formula, space group, case, experimental value, method, calculated Eg^dir [eV]
chalcopyrite AgGaS2, I-42d, -1.2% uniaxial strain along [110], unstrained AgGaS2 (I-42d): band gap 2.7 eV, DD-r²SCANH, 2.604
tetragonal AgCd2InS4, I-42m, "biaxially strained by -4.5% in the (001) plane, cell otherwise fixed", -, HLE16, 2.413
BaSrAs2, P-6m2, -, -, LC-ωPBE, 5.742
tetragonal ScAgTe2, P-421m, -, -, HSE, 1.058